DFT results

At the DFT-r2SCAN level, a (10-12)-oriented surface of HfSe (P-6m2, No. 187) shows a specific surface energy of 1.42 J/m^2.

At the DFT-r2SCAN level, a (001)-oriented surface of Mg7Pd2Ga2 (C2/m, No. 12) shows a specific surface energy of 0.69 J/m^2.